DFT results

formula & space group & case & method & remark & result \\
\hline
alpha-quartz germanium(IV) oxide & P3$_1$21, no. 152 & magnesium dopant on a germanium site (Mg$_{Ge}$), spin state with total moment 4 μB for defect charge +2 and 3 μB for defect charge +1, metastable form of the defect at charge +1 & HSE06 & it has rearranged away from the named sites; the same atoms are lower as another defect; the spin is unsure; such values missed their lab check & relaxation energy in charge state +2, from the equilibrium geometry of charge state +1 1.02 eV; S (q = +2, from the q = +1 geometry) 35; effective mode energy in charge state +2, one-dimensional +2/+1 configuration coordinate 23 meV; relaxation energy in charge state +1, from the equilibrium geometry of charge state +2 1.05 eV; S (q = +1, from the q = +2 geometry) 31; effective mode energy in charge state +1, one-dimensional +2/+1 configuration coordinate 27 meV \\
sapphire (aluminum(III) oxide) & - & vacant oxygen site neighboring a carbon dopant on an oxygen site (Va$_{O}$–C$_{O}$), spin state with total moment 1 μB for defect charge +1 and 0 μB for defect charge 0, metastable form of the defect at charge +1 & DD-r2SCAN & such values missed their lab check & relaxation energy in charge state +1, from the equilibrium geometry of charge state 0 1.35 eV; S (q = +1, from the q = 0 geometry) 20; effective mode energy in charge state +1, one-dimensional +1/0 configuration coordinate 59 meV; relaxation energy in charge state 0, from the equilibrium geometry of charge state +1 1.31 eV; S (q = 0, from the q = +1 geometry) 19; effective mode energy in charge state 0, one-dimensional +1/0 configuration coordinate 58 meV \\
zinc-blende ZnSe & F-43m & Cr on Zn's site, net spin 3 μB at charge +1 and 4 μB at charge 0 & r²SCAN & such values missed their lab check & relaxation energy in charge state +1, from the equilibrium geometry of charge state 0 0.26 eV; S (q = +1, from the q = 0 geometry) 17; effective mode energy in charge state +1, one-dimensional +1/0 configuration coordinate 14 meV; relaxation energy in charge state 0, from the equilibrium geometry of charge state +1 0.29 eV; S (q = 0, from the q = +1 geometry) 18; effective mode energy in charge state 0, one-dimensional +1/0 configuration coordinate 14 meV \\
c-elemental silicon & - & substitutional tin atom neighboring a substitutional gold atom (Sn$_{Si}$–Au$_{Si}$), M$_{tot}$ = 1 μ_B at q = 0, M$_{tot}$ = 0 μ_B at q = -1 & r²SCAN & such values missed their lab check & relaxation energy in charge state 0, from the equilibrium geometry of charge state -1 0.09 eV; S (q = 0, from the q = -1 geometry) 6.7; effective mode energy in charge state 0, one-dimensional 0/-1 configuration coordinate 14 meV; relaxation energy in charge state -1, from the equilibrium geometry of charge state 0 0.11 eV; S (q = -1, from the q = 0 geometry) 8.0; effective mode energy in charge state -1, one-dimensional 0/-1 configuration coordinate 13 meV \\
ordered Hf$_{0.5}$Zr$_{0.5}$O$_2$ & Pc, no. 7 & vacant oxygen site neighboring a magnesium dopant on a hafnium site (Va$_{O}$–Mg$_{Hf}$), 2Hf+2Zr-coordinated O site (mean 2.19 Å), net spin polarization 1 μB in the -1 charge state and 0 μB in the -2 charge state, -1 state taken in its metastable configuration & HISS & such values missed their lab check & relaxation energy in charge state -1, from the equilibrium geometry of charge state -2 1.01 eV; S (q = -1, from the q = -2 geometry) 26; effective mode energy in charge state -1, one-dimensional -1/-2 configuration coordinate 32 meV; relaxation energy in charge state -2, from the equilibrium geometry of charge state -1 0.96 eV; S (q = -2, from the q = -1 geometry) 25; effective mode energy in charge state -2, one-dimensional -1/-2 configuration coordinate 32 meV \\
antiferrodistortive strontium titanium trioxide & - & vacant titanium site (Va$_{Ti}$), M$_{tot}$ = 1 μ_B at q = -3, M$_{tot}$ = 0 μ_B at q = -4 & DD-r2SCAN & one charge is never the lowest (negative U); depends on the cell's size; may include a distortion of the host itself; from an extrapolated curve; such values missed their lab check & relaxation energy in charge state -3, from the equilibrium geometry of charge state -4 1.53 eV; S (q = -3, from the q = -4 geometry) 43 \\
zinc-blende boron nitride & - & vacant nitrogen site (Va$_{N}$), M$_{tot}$ = 1 μ_B at q = +2, M$_{tot}$ = 0 μ_B at q = +1 & DD-r2SCAN & such values missed their lab check & relaxation energy in charge state +2, from the equilibrium geometry of charge state +1 1.12 eV; S (q = +2, from the q = +1 geometry) 12; effective mode energy in charge state +2, one-dimensional +2/+1 configuration coordinate 89 meV; relaxation energy in charge state +1, from the equilibrium geometry of charge state +2 1.04 eV; S (q = +1, from the q = +2 geometry) 11; effective mode energy in charge state +1, one-dimensional +2/+1 configuration coordinate 88 meV \\
monoclinic zirconium(IV) oxide & - & titanium dopant on a zirconium site (Ti$_{Zr}$), M$_{tot}$ = 2 μ_B at q = +2, M$_{tot}$ = 1 μ_B at q = +1 & DD-r2SCAN & the same atoms are lower as another defect; from an extrapolated curve; such values missed their lab check & relaxation energy in charge state +2, from the equilibrium geometry of charge state +1 1.12 eV; S (q = +2, from the q = +1 geometry) 28 \\
diamond-cubic germanium & Fd-3m, no. 227 & substitutional tin atom neighboring a substitutional sulfur atom (Sn$_{Ge}$–S$_{Ge}$), M$_{tot}$ = 0 μ_B at q = +2, M$_{tot}$ = 1 μ_B at q = +1 & DD-r2SCAN & such values missed their lab check & relaxation energy in charge state +2, from the equilibrium geometry of charge state +1 0.04 eV; S (q = +2, from the q = +1 geometry) 2.5; effective mode energy in charge state +2, one-dimensional +2/+1 configuration coordinate 14 meV; relaxation energy in charge state +1, from the equilibrium geometry of charge state +2 0.03 eV; S (q = +1, from the q = +2 geometry) 2.3; effective mode energy in charge state +1, one-dimensional +2/+1 configuration coordinate 14 meV \\
baddeleyite-type hafnium(IV) oxide & - & lutetium dopant on a hafnium site neighboring a lutetium dopant on a hafnium site (Lu$_{Hf}$–Lu$_{Hf}$), M$_{tot}$ = 1 μ_B at q = +1, M$_{tot}$ = 0 μ_B at q = 0 & HSE06 & from an extrapolated curve; such values missed their lab check & relaxation energy in charge state +1, from the equilibrium geometry of charge state 0 0.95 eV; S (q = +1, from the q = 0 geometry) 31 \\
indium gallium zinc oxide & P2/m, no. 10 & fluorine interstitial neighboring a silicon dopant on a gallium site (F$_{i}$–Si$_{Ga}$), cation-ordered structure, total magnetic moment 1 μB for q = +1 and 0 μB for q = 0, metastable configuration at q = 0 & HSE06 & the same atoms are lower as another defect; from an extrapolated curve; such values missed their lab check & relaxation energy in charge state +1, from the equilibrium geometry of charge state 0 1.08 eV \\
c-diindium trioxide & - & vacant oxygen site neighboring a tin dopant on an indium site (Va$_{O}$–Sn$_{In}$), In site surrounded by 6 O atoms averaging 2.19 Å away, m$_{tot}$(q = +2) = 1 μB, m$_{tot}$(q = +1) = 0 μB & HISS & one charge is never the lowest (negative U); the pair isn't bound at some charges; such values missed their lab check & relaxation energy in charge state +2, from the equilibrium geometry of charge state +1 1.04 eV; S (q = +2, from the q = +1 geometry) 39; effective mode energy in charge state +2, one-dimensional +2/+1 configuration coordinate 23 meV; effective mode energy in charge state +1, one-dimensional +2/+1 configuration coordinate 24 meV \\